First-principles data

Formula	Symmetry	Theory	Remark	Result
COSCl2	P21/c	r²SCAN+rVV10	-	VB1–VB2 splitting 0.00 eV
NiCO3	Pnma	r²SCAN+U shifted to the HSE06 gap	-	direct optical absorption onset E$_{onset}$ at 1 μm⁻¹ 5.20 eV; computed energy difference ΔE (absorption onset minus band gap) 0.17 eV; direct optical absorption onset E$_{onset}$ at 10 μm⁻¹ 5.37 eV; optical absorption coefficient for vertical transitions at a wavelength of 589 nm 0.00 per μm; ideal PCE at 0.5 μm absorber thickness (direct transitions only) 0.0 %
Nb5Rh4Pt	P4/mmm	r²SCAN	-	unscreened plasma energy of the conduction electrons 6.70 eV; minimum unscreened plasma energy over polarizations 6.06 eV; lowest plasmon energy 10.27 eV; −Re(ε)/Im(ε) at a wavelength of 633 nm 0.07; solar energy absorption of an opaque layer 33 %; visible transmittance T$_{vis}$ at a film thickness of 10 nm 13 %
Na2PuSn3Se6	C2/m	r²SCAN+rVV10	-	enthalpy of formation -0.98 eV atom⁻¹
Ru$_2$Ir	Cm	r²SCAN	-	mean Ru Bader volume 13.1 Å3; mean Ir Bader volume 14.9 Å3
Fr$_5$HF$_4$	I4/m	r²SCAN+rVV10	-	in-plane (ab) hole effective mass 39 m_e; c-axis hole effective mass 0.50 m_e
Sc$_3$ZrTi$_2$N$_6$	C2/m	r²SCAN	-	mean Sc Bader volume 8.6 Å3; mean Zr Bader volume 10.6 Å3; mean Ti Bader volume 8.1 Å3; mean N Bader volume 12.8 Å3
C$_{15}$H$_{10}$BF$_2$N$_3$O$_2$	P-1	r²SCAN + spin-orbit coupling	-	spin-orbit-induced spin splitting in the valence band 0.00 meV; spin-splitting parameter α of the valence band 0.00 eV Å; energy separation of the spin-split conduction bands 0.00 meV; spin-splitting parameter α of the conduction band 0.00 eV Å
Sr$_4$Ca$_5$La	P4/mmm	r²SCAN	-	volume per atom 47.9 A^3/atom
LaYSb$_2$O$_8$	I-4	r²SCAN shifted to the HSE06 gap	-	n$_∞$ 1.95; high-frequency dielectric constant 3.82; RI at 589 nm 1.99; birefringence in the long-wavelength limit 0.030; double refraction for 589 nm light 0.031; ν$_d$ 36
Pd9Si2	Pnma	r²SCAN	metallic, and in good metals electrons carry most of the heat	K/μ 4.45; speed of longitudinal sound waves 4.70 km/s; v$_t$ 1.95 km/s; average sound velocity 2.21 km/s; Θ$_D$ 269 K; lower limit of lattice thermal conductivity 0.80 W/m·K
La$_2$Sc$_2$Si$_2$C	I4/mmm	r²SCAN	-	imaginary part of the interband dielectric function at 0.5 eV 17; imaginary part of the interband dielectric function at 0.75 eV 18; imaginary part of the interband dielectric function at 1 eV 16; imaginary part of the interband dielectric function at 1.25 eV 23; imaginary part of the interband dielectric function at 1.5 eV 26; imaginary part of the interband dielectric function at 2 eV 13
Hf$_3$ZnO	Cmcm	r²SCAN	-	N(E$_F$) with SOC 0.52 per eV per atom; binding energy per atom relative to free atoms (SOC included) 5.70 eV atom⁻¹
NaEu(SO$_4$)$_2$	P2$_1$/m	r²SCAN	-	E above hull 0.0 meV/atom; cohesive energy 4.75 eV atom⁻¹; crystal density 3.89 g cm⁻³
Sr$_2$NiPt$_4$Si$_3$	P-4m2	r²SCAN	-	PDOS(E$_F$) of strontium 4d orbitals per eV per atom of Sr 0.36; PDOS(E$_F$) of nickel 3d orbitals per eV per atom of Ni 0.89; PDOS(E$_F$) of platinum 5d orbitals per eV per atom of Pt 0.34; PDOS(E$_F$) of silicon 3p orbitals per eV per atom of Si 0.49
Ag3Sb	Pmm2	r²SCAN	-	N(E$_F$) with SOC 0.28 per eV per atom